Within HSE06 on r2SCAN geometries, an In atom (bonded to 5 O; to 6 O without the defect; 2.42 Å from the defect) at an O vacancy (charge 0; the missing O was bonded to 3 In and 1 Zn; nearest metals In at 1.5 Å, In at 2.0 Å, In at 2.4 Å, Zn at 2.5 Å and Zn at 3.1 Å) in amorphous InGaZnO4 (remark: such values missed their lab check, which had only other elements; a learned potential made the glass) is found to have a quadrupole coupling C_Q of ¹¹⁵In of -120 MHz.